## surface step SiH2CH3(ads) → SiHCH3(ads) + H(ads) on CsCl-structured RuSi(110) with mixed Ru/Si termination
optB88-vdW//rev-vdW-DF2 results
remark: not checked against measurements
reaction energy for separately adsorbed reactants and products: 0.32 eV

## gaseous CF3CN⁺, doublet, cation of: trifluoroacetonitrile
ωB97X-D3(BJ) results
minimum stockholder (Hirshfeld) spin population at an individual C atom: 0.01
highest Hirshfeld-partitioned spin population at a single C center: 0.36
Hirshfeld spin density on N: 0.60

## CH3CHO adsorbed on W(110)
rev-vdW-DF2 results
nearest-neighbour C_ads–W_surf distance: 2.30 angstrom
nearest-neighbour H_ads–W_surf distance: 1.98 angstrom
nearest-neighbour O_ads–W_surf distance: 2.08 angstrom
maximum C–H bond distance in the adsorbate: 1.18 angstrom
internal C-C bond length of the adsorbate: 1.52 angstrom
length of the C–O bond in the adsorbed state: 1.46 angstrom

## hydroxylated monoclinic HfO2 (-111) facet with 2.3 terminal OH and 2.3 μ-OH groups per nm², Cl atom (bonded to Si, and to Hf of the surface; Cl-Si 2.14 Å, Cl-surface Hf 2.99 Å) of intact adsorbed Si(nPr)Cl3, surface coverage 0.76 nm⁻²
HSE06 ΔSCF on r2SCAN+rVV10 geometries results
remark: not checked against measurements; at best metastable, as a reacted form is lower
core-level Cl 2p3/2 binding-energy shift (relative to Cl bonded to Si in gaseous Si(nPr)Cl3): -1.22 eV

## neutral Ne atom interacting with a neutral As atom in vacuum, ΔE = E_pair − ΣE_atom, lowest electronic state identified
scalar-relativistic Hartree-Fock results
remark: not checked against measurements
potential energy of interaction with the atoms 1 Å apart: 52.45 eV
potential energy of interaction with the atoms 1.1 Å apart: 32.85 eV
potential energy of interaction with the atoms 1.2 Å apart: 21.32 eV
potential energy of interaction with the atoms 1.3 Å apart: 14.41 eV
potential energy of interaction with the atoms 1.4 Å apart: 10.17 eV
potential energy of interaction with the atoms 1.5 Å apart: 7.512 eV

## gas-phase ion-pair formation e⁻ + SiMe2(nPr) → SiMe(nPr)⁺ + CH3⁻ + e⁻
ωB97M-V//ωB97X-D3(BJ) results
remark: not checked against measurements
thermochemical onset at 0 K: 9.98 eV

## CH3CH2CH2CH3* dissociation to CH3CH2CH2CH2* + H* at the (211) surface of rhodium
RPBE//rev-vdW-DF2 results
ETS relative to the gas-phase reactant: 1.07 eV

## clean (0001) surface of ruthenium, reaction Hf(NEtMe)4 → C12H31HfN4* + H* (by C-H scission; Hf(NEtMe)4 = tetrakis(ethylmethylamido)hafnium) at a full inhibitor layer of (dimethylamino)trimethylsilane (bound by SiMe3(NMe2) → SiC5H14N* + ½ H2; 1.9 per nm²), surface cell area 1.57 nm²
rev-vdW-DF2//r2SCAN+rVV10 results
remark: not checked against measurements; the inhibitors move aside, over an unknown barrier
ΔEr for forming the adsorbed products from the non-interacting reactants: -0.52 eV